Computed values

rhombohedral LaAlO3 (R-3c), interstitial Mo
functional: r2SCAN meta-GGA
remark: the guest may have taken a host atom's site
nearest-neighbor Mo-O distance (charge state +6): 1.81 angstrom
nearest-neighbor Mo-O distance (charge state +5): 1.89 angstrom
nearest-neighbor Mo-O distance (charge state +4): 1.95 angstrom

rhombohedral BaTiO3 (R3m), Mo on Ba's site
functional: HSE06 hybrid DFT
remark: this charge state isn't settled
nearest-neighbor Mo-O distance (charge state +1): 1.96 angstrom
Mo displacement from the ideal lattice site, charge state +1: 0.94 angstrom
nearest-neighbor Mo-O distance (charge state -2): 1.96 angstrom
Mo displacement from the ideal lattice site, charge state -2: 1.17 angstrom